Zr<sub>3</sub>NiIrPdAl<sub>3</sub> (space group P-6, no. 174) / r²SCAN (remark: metallic, and in good metals electrons carry most of the heat) / K/μ: 2.26 / longitudinal sound velocity v<sub>L</sub>: 5.64 km/s / sound velocity v<sub>T</sub> (shear mode): 2.97 km/s / average sound velocity: 3.32 km/s / Debye temperature: 385 K / amorphous limit of the lattice thermal conductivity: 0.98 W/m·K
YBi<sub>2</sub>SbO<sub>8</sub> (space group Cmmm, no. 65) / r²SCAN / bulk modulus: 154 GPa
Tm<sub>2</sub>In (space group P6<sub>3</sub>/mmc, no. 194) / r²SCAN / partial DOS of Tm 5d states at E<sub>F</sub> per eV and Tm atom: 1.23 / partial DOS of In 5s states at E<sub>F</sub> per eV and In atom: 0.012 / partial DOS of In 5p states at E<sub>F</sub> per eV and In atom: 0.24
C10H9AuBrNS (space group P-1) / r2SCAN+rVV10 / mean Bader atomic volume of nitrogen: 10.4 Å³ / mean Bader atomic volume of hydrogen: 6.3 Å³ / mean Bader atomic volume of gold: 33.1 Å³ / mean Bader atomic volume of carbon: 10.4 Å³ / mean Bader atomic volume of sulfur: 24.0 Å³ / mean Bader atomic volume of bromine: 38.4 Å³
CaZrBi2 (space group R-3m) / r2SCAN+rVV10 / enthalpy of formation: -0.7 eV/atom
NiV<sub>9</sub>O<sub>15</sub> (space group P-1, no. 2) / HSE06 / calculated band gap: 0.0 eV
Nb3SIBr3Cl3 (space group P3m1) / r2SCAN+rVV10 / occupation n_4p per Br atom: 5.3 / DOS-weighted average of E − E<sub>VBM</sub> over occupied Br 4p states: -3.03 eV / occupation n_3p per Cl atom: 5.2 / DOS-weighted average of E − E<sub>VBM</sub> over occupied Cl 3p states: -4.66 eV
FrTaCl6 (space group C2/c) / r2SCAN+rVV10 / electron effective mass in a direction tilted 3 degrees from the perpendicular to the ab plane: 3.5 m_0 / electron effective mass along the b axis: 3.9 m_0 / electron m* at 3° relative to the a axis: 4.8 m_0
BiCuO(AsO<sub>4</sub>) (space group P-1, no. 2) / r2SCAN shifted to the HSE06 gap / principal index of refraction at λ = 589 nm with vibration direction 15° from c: 1.94 / 589 nm refractive index along an indicatrix axis inclined at 51° to b: 2.00 / refractive index for 589 nm light polarised at an angle of 23° to the a-axis: 2.03
Y<sub>3</sub>Pd<sub>2</sub>Zn (space group P4/mmm, no. 123) / r²SCAN / absolute value of the nuclear quadrupole coupling constant of zinc: 5.45 MHz / highest ν<sub>NQR</sub>(Zn): 1.63 MHz
BaHfZnAs<sub>3</sub> (space group P2<sub>1</sub>/m, no. 11) / r2SCAN+rVV10 / partial DOS of Ba 5d states at E<sub>F</sub> per eV and Ba atom: 0.14 / partial DOS of Hf 5d states at E<sub>F</sub> per eV and Hf atom: 0.21 / partial DOS of Zn 3d states at E<sub>F</sub> per eV and Zn atom: 0.023 / partial DOS of As 4s states at E<sub>F</sub> per eV and As atom: 0.009 / partial DOS of As 4p states at E<sub>F</sub> per eV and As atom: 0.59
KTlBr<sub>4</sub> (space group Pnna, no. 52) / r2SCAN+rVV10 / electron effective mass m*: 0.47 m_0
ZnTe (space group Cmcm, no. 63) / r2SCAN+rVV10 / mean Bader atomic volume of zinc: 15.1 Å³ / mean Bader atomic volume of tellurium: 33.5 Å³
PdAuBi (space group Cmcm, no. 63) / r²SCAN / intraband plasma frequency: 4.80 eV / root mean square (RMS) electron velocity on the Fermi surface: 7.84 ×10⁵ m/s / figure of merit ρ<sub>0λ</sub>: 17.6 ×10⁻¹⁶ Ω m² / minimum plasma frequency: 4.54 eV / maximum plasma frequency: 5.09 eV / product of bulk resistivity and mean free path (ρ<sub>0λ</sub>) along the optimal axis: 16.9 ×10⁻¹⁶ Ω m²
LaMg<sub>3</sub>Ni (space group P2<sub>1</sub>/m, no. 11) / r²SCAN / CIE 1976 lightness: 83 / a* coordinate in CIELAB color space: 1 / CIELAB yellow-blue coordinate b*: 1 / CIELAB chroma: 1
SrZn<sub>2</sub>Ge<sub>2</sub> (space group C2/m, no. 12) / r²SCAN / average Bader charge of Sr: 1.39 e / average Bader charge of Zn: 0.11 e / average Bader charge of Ge: -0.80 e